Simulation summary

## Cu (110), bare, bis(ethylcyclopentadienyl)ruthenium adsorbed on a full inhibitor layer of (dimethylamino)trimethylsilane (bound by SiMe3(NMe2) → SiC5H14N* + ½ H2; 1.9 per nm²), less one molecule per cell,, surface cell area 1.08 nm²
r²SCAN+rVV10 results
shortest adsorbate–surface C–Cu distance (C of the adsorbate, Cu of the surface): 2.29 angstrom
z-position of the precursor Ru relative to the top heavy atom of the undisturbed layer: -0.3 angstrom
sum of the Bader net atomic charges over the adsorbed molecule: -0.07 e

## clean TiN(100), reaction Ru(chd)(CO)3 → Ru(chd)(CO)2* + CO* (Ru(chd)(CO)3 = tricarbonyl(1,3-cyclohexadiene)ruthenium) at a full inhibitor layer of ethanol (bound by EtOH → C2H5O* + ½ H2; 6.7 per nm²), less one molecule per cell,, surface cell area 1.78 nm²
r²SCAN+rVV10 results
remark: an unconfirmed saddle
transition-state Bader charge of the reacting Ti atom: 1.89 e
transition-state Bader charge of the reacting Ru atom: 0.76 e
transition-state Bader charge of the reacting C atom: 0.86 e

## Co (0001), bare, reaction [C3H9O3Si]* + Ru(tmm)(CO)3 → [C3H9O3Si]Ru(tmm)(CO)2* + CO (Ru(tmm)(CO)3 = tricarbonyl(trimethylenemethane)ruthenium) at a full inhibitor layer of trimethoxy(propyl)silane (bound by Si(nPr)(OMe)3 → SiC6H15O3* + ½ H2; 1.4 per nm²), supercell area 1.47 nm², p_gas = 10 Pa
transition-state theory on optB88-vdW//r²SCAN+rVV10 results
remark: not checked against measurements; an upper limit; from a constrained structure, not a true saddle; the true top may be higher; with estimated vibrations
log k (base 10, k in s⁻¹) for the surface reaction from the adsorbed state at 250 °C: -9.2

## amorphous Al2O3 with 7.2 OH per 100 Å² of surface, WOCl4 adsorbed on a full inhibitor layer of aniline (bound by aniline + OH* → C6H6N* + H2O; 4.5 per nm²), less one molecule per cell,, supercell area 1.11 nm², p_gas = 10 Pa
transition-state theory on r²SCAN+rVV10 results
remark: not checked against measurements; one patch of a glass that a learned potential made; the slab has a lower form; with estimated vibrations
log10(equilibrium coverage) of the molecularly adsorbed species at 400 °C, as a fraction of sites and with reactions neglected: -8.4

## amorphous TiO2 (4.1 OH per nm²) after chemisorption of Mo(PhEt)2 as O-Mo(PhEt)(PhEt·H)* at O-H* sites, with no ligand released, reaction Mo(PhEt)(PhEt·H)* + H2 → MoH(PhEt)(PhEt·H)* + H* (with that H on an atom that held the fragment), surface cell area 1.46 nm²
rev-vdW-DF2//r²SCAN+rVV10 results
remark: not checked against measurements; a product has no bond to the surface, and might desorb; one patch of a glass that a learned potential made; other bonds change too; the precursor's own reaction is doubtful
reaction energy to the adsorbed products, relative to the separated reactants: 0.10 eV

## OH- and H-passivated Si(100)-(2×1) with one of each on every dimer and the OH groups lined up on a single side of the row, MoCl5 adsorbed on a full inhibitor layer of (dimethylamino)trimethylsilane (bound by SiMe3(NMe2) + H* → SiC3H9* + C2H7N; 3.4 per nm²), supercell area 1.18 nm², p_gas = 10 Pa
transition-state theory on HSE06-D3(BJ)//r²SCAN+rVV10 results
remark: not checked against measurements; its electronic state is in doubt; with estimated vibrations
log10(equilibrium coverage) of the molecularly adsorbed species at 400 °C, as a fraction of sites and with reactions neglected: -8.9

## methylated a-SiO2 (SiOCH model) with 2.8 Si-CH3 and 1.4 OH per nm², reaction CCTBA → Co2(CO)5(C6H10)* + CO (CCTBA = dicobalt hexacarbonyl tert-butylacetylene), surface cell area 1.45 nm²
r²SCAN+rVV10 results
remark: not checked against measurements; one patch of a glass that a learned potential made; the slab may have a lower form
ΔE, separated reactants → separated products: 0.89 eV

## β-Si3N4(0001) with 6.0 OH and 6.0 NH per nm², carrying the product of O-H* + Ru(acac)2(CO)2 → O-Ru(acac)(CO)2* + Hacac, H2 adsorbed, surface cell area 1.50 nm²
HSE06-D3(BJ)//r²SCAN+rVV10 results
remark: not checked against measurements; the precursor's own reaction is doubtful; the slab has a lower form
molecular E_ads, negative for exothermic adsorption: -0.50 eV

## bare TaN(100) (cubic, distorted), reaction MoCl5 → MoCl4* + Cl* at a full inhibitor layer of 3-hexyne (bound by hexyne → C6H9* + ½ H2; 3.2 per nm²), surface cell area 1.54 nm²
r²SCAN+rVV10 results
remark: not checked against measurements; from a constrained structure, not a true saddle; the ideal slab's distortion is peculiar to this cell; the inhibitors move aside, over an unknown barrier; the top may be a constrained point on the way into the layer
E_TS relative to the separated reactants: -0.36 eV
increase in TS energy caused by the inhibitor, relative to the uninhibited surface, each at its best site: 7.03 eV

## Cu2O(100) with 5.6 bridging OH per nm² (a model of copper's native oxide), carrying the product of O-H* + Mo(NtBu)2(NMe2)2 → O-Mo(NtBu)2(NMe2)* + HNMe2, reaction Mo(NtBu)2(NMe2)* + H2 → MoH(NtBu)2* + HNMe2, supercell area 1.43 nm², p_gas = 10 Pa
transition-state theory on rev-vdW-DF2//r²SCAN+rVV10 results
remark: not checked against measurements; a higher saddle may lie on the way; an approximate top, which may be no true saddle
Arrhenius activation energy of the reaction from the adsorbed state at 250 °C: 0.86 eV
log k (base 10, k in s⁻¹) for the surface reaction from the adsorbed state at 250 °C: 2.2
log10 of the backward rate constant (s⁻¹) at 250 °C: 7.6
base-10 logarithm of the reactive sticking coefficient, 250 °C: -11.0

## Mo (110), bare, reaction HfCp2Me2 → Hf(C5H5)2Me* + Me* (HfCp2Me2 = bis(cyclopentadienyl)dimethylhafnium), surface cell area 1.12 nm²
r²SCAN+rVV10 results
remark: not checked against measurements; other bonds change too
reaction energy to the adsorbed products, relative to the separated reactants: -2.35 eV

## bare Ru(0001) versus bare amorphous HfO2, initial uptake of bis(ethylcyclopentadienyl)ruthenium with no inhibitor, precursor at 10 Pa
transition-state theory on optB88-vdW//r²SCAN+rVV10 (no better than guessing on published processes) results
remark: r2SCAN+rVV10 missed its lab check on sticking probabilities; first steps on ideal surfaces, not a film's selectivity; one patch of a glass that a learned potential made; the limits are for a further step that takes 1 s or no time; this approach missed its lab check on selectivity; uptake on Ru(0001) may be too high; uptake on bare HfO2 may be too low
lower limit of the log₁₀ uptake-rate ratio, Ru(0001) to bare HfO2, at 150 °C: 0.0
lower limit of the log₁₀ uptake-rate ratio, Ru(0001) to bare HfO2, at 250 °C: 0.0
upper limit of log10[r(Ru(0001))/r(bare HfO2)] at 150 °C: 15.2
upper limit of log10[r(Ru(0001))/r(bare HfO2)] at 250 °C: 13.2

## bare W(110), reaction C8H10N* + H2 → PhNMe2 + H* at a full inhibitor layer of N,N-dimethylaniline (bound by PhNMe2 → C8H10N* + ½ H2; 2.0 per nm²), 1.48 nm² cell
optB88-vdW//r²SCAN+rVV10 results
remark: r2SCAN+rVV10 missed its lab check on layers' densities and losses
surface reaction barrier starting from the adsorbed state: 0.66 eV
E_TS relative to the separated reactants: 0.57 eV
largest barrier from any local minimum along the path: 1.85 eV

## Ru (0001), bare, reaction Ru(tmm)(CO)3 → Ru(tmm)(CO)2* + CO* (Ru(tmm)(CO)3 = tricarbonyl(trimethylenemethane)ruthenium) at a full inhibitor layer of butylsilane (bound by SiH3(nBu) → SiC4H10* + H2; 6.3 per nm²), less one molecule per cell,, supercell area 1.57 nm², p_gas = 10 Pa
transition-state theory on rev-vdW-DF2//r²SCAN+rVV10 results
remark: not checked against measurements; a higher saddle may lie on the way; a spectator ligand has slipped on or left its metal; from a constrained structure, not a true saddle; other bonds change too; the inhibitors move aside, over an unknown barrier; the reference layer relaxed to a lower form; with estimated vibrations
Arrhenius activation energy of the reaction from the adsorbed state at 250 °C: 2.92 eV
log k (base 10, k in s⁻¹) for the surface reaction from the adsorbed state at 250 °C: -15.7
log10 of the backward rate constant (s⁻¹) at 250 °C: 10.0
log10(r_fwd / s⁻¹) per site at 250 °C, reverse reaction neglected: -26.6

## bare tetragonal W2N(001), of the β-Mo2N type, bis(ethylcyclopentadienyl)ruthenium adsorbed, 1.46 nm² cell, gas at 10 Pa
transition-state theory on optB88-vdW//r²SCAN+rVV10 results
remark: not checked against measurements; crowded by its periodic images; its electronic state is in doubt; the adsorbed molecule has a nearly broken bond; the slab has a lower form
log10(equilibrium coverage) of the molecularly adsorbed species at 250 °C, as a fraction of sites and with reactions neglected: 0.0

## OH-terminated wurtzite ZnO(0001) with a bridging hydroxyl density of 5.6 nm⁻², reaction MoCl5 → MoCl4* + Cl* at a full inhibitor layer of (dimethylamino)trimethylsilane (bound by SiMe3(NMe2) + H* → SiC3H9* + C2H7N; 2.8 per nm²), surface cell area 1.44 nm²
r²SCAN+rVV10 results
remark: not checked against measurements; in the adsorbed product the ligand only bridges to the surface; the polar slab has an unscreened field
reaction energy to the adsorbed products, relative to the separated reactants: -0.49 eV

## native cobalt oxide, modelled as wurtzite CoO(0001) with 5.7 bridging OH/nm², reaction [C6H6N]* + MoO2Cl2 → Cl* + [C6H6N]MoO2Cl at a full inhibitor layer of aniline (bound by aniline + OH* → C6H6N* + H2O; 3.6 per nm²), less one molecule per cell,, supercell area 1.40 nm², p_gas = 10 Pa
transition-state theory on HSE06-D3(BJ)//r²SCAN+rVV10 results
remark: not checked against measurements; other bonds change too; with estimated vibrations
Arrhenius activation energy for product desorption into the gas phase at 400 °C: 1.41 eV
decadic logarithm of the rate constant for release of the gaseous product from the surface in s⁻¹ at 400 °C: 8.2

## amorphous HfO2 with 6.7 OH per 100 Å² of surface, reaction C8H17S* + H* → OctSH at a full inhibitor layer of 1-octanethiol (bound by OctSH + OH* → C8H17S* + H2O; 4.2 per nm²), surface cell area 1.19 nm²
ωB97M-V//r²SCAN+rVV10 results
remark: r2SCAN+rVV10 missed its lab check on layers' densities and losses; one patch of a glass that a learned potential made
reaction barrier: 0.73 eV
heat of reaction at the DFT energy level (ΔE), to adsorbed products: -0.28 eV
energy change of reaction, with the gaseous product released from the surface: 1.45 eV
E_des of the gaseous product: 1.73 eV

## Si0.5Ge0.5(100), with OH on each dimer's Si and H on its Ge, on alternate sides of the row versus amorphous SiO2 with 4.1 OH per nm², initial uptake of MoOCl4 with no inhibitor, precursor gas at 10 Pa
transition-state theory on r²SCAN+rVV10 (no better than guessing on published processes) results
remark: this method missed its lab check on sticking probabilities; first steps on ideal surfaces, not a film's selectivity; one patch of a glass that a learned potential made; the slab has a lower form; this approach missed its lab check on selectivity
base-10 logarithm of the ratio of the uptake rate on hydroxylated SiGe to that on SiO2 at 250 °C: 1.2
base-10 logarithm of the ratio of the uptake rate on hydroxylated SiGe to that on SiO2 at 400 °C: 1.8
base-10 logarithm of the ratio of the uptake rate on hydroxylated SiGe to that on SiO2 at 550 °C: 2.2

## Ir (111), bare, reaction [C4H9S]* + HfCl4 → Cl* + [C4H9S]HfCl3 at a full inhibitor layer of butanethiol (bound by BuSH → C4H9S* + ½ H2; 5.7 per nm²), less one molecule per cell,, supercell area 1.59 nm², p_gas = 10 Pa
transition-state theory on optB88-vdW//r²SCAN+rVV10 results
remark: not checked against measurements; from a constrained structure, not a true saddle; the top may be a constrained point on the way into the layer; with estimated vibrations
Arrhenius activation energy of the reaction from the adsorbed state at 250 °C: 1.65 eV
log k (base 10, k in s⁻¹) for the surface reaction from the adsorbed state at 250 °C: -2.4
base-10 logarithm of the reactive sticking coefficient, 250 °C: -12.4

## Si0.5Ge0.5(100)-2×1 surface with one chlorine atom bonded to each end of every dimer, reaction SiH3Cl → SiH3* + Cl* (opening one of the surface's Si-Ge bonds), surface cell area 1.22 nm²
ωB97M-V//r²SCAN+rVV10 results
remark: r2SCAN+rVV10 missed its lab check on barriers; a lower path may exist; one random arrangement of the alloy
surface reaction barrier starting from the adsorbed state: 2.34 eV
E_TS relative to the separated reactants: 2.11 eV

## 4H-SiC(0001), with one H on each top Si atom, reaction Ru(tmm)(CO)3 → Ru(tmm)(CO)2* + CO (Ru(tmm)(CO)3 = tricarbonyl(trimethylenemethane)ruthenium), 0.98 nm² cell, gas at 10 Pa
transition-state theory on rev-vdW-DF2//r²SCAN+rVV10 results
remark: not checked against measurements; on the hexagonally stacked one of this polytype's two terraces
Arrhenius activation energy for product desorption into the gas phase at 250 °C: 0.05 eV
decadic logarithm of the rate constant for release of the gaseous product from the surface in s⁻¹ at 250 °C: 12.8

## amorphous Ta2O5 surface of 4.7 OH/nm² carrying the O-MoOF3* product of the MoOF4 step O-H* + MoOF4 → O-MoOF3* + HF, reaction MoOF3* + H2 → MoHF3(OH)*, surface cell area 1.27 nm²
r²SCAN+rVV10 results
remark: one patch of a glass that a learned potential made; the precursor's own reaction is doubtful; the slab has a lower form
transition-state Bader charge of the reacting Mo atom: 2.86 e
transition-state Bader charge of the reacting O atom: -0.85 e

## Ru(0001) surface covered by disordered RuO2 with 3.8 OH/nm² (Ru native-oxide model), reaction O-H* + Ru(EtCp)2 → O-Ru(EtCp)* + EtCpH (Ru(EtCp)2 = bis(ethylcyclopentadienyl)ruthenium) at a full inhibitor layer of aniline (bound by aniline + OH* → C6H6N* + H2O; 3.8 per nm²), less one molecule per cell,, surface cell area 1.57 nm²
r²SCAN+rVV10 results
remark: its electronic state is in doubt; one patch of a glass that a learned potential made
reacting H-C distance at the transition state: 1.30 angstrom
reacting Ru-O distance at the transition state: 2.08 angstrom
reacting O-H distance at the transition state: 1.26 angstrom
r_TS(Ru–C), shortest of 5 reacting contacts: 2.21 angstrom
longest reacting Ru–C bond distance in the transition-state structure, of 5: 2.86 angstrom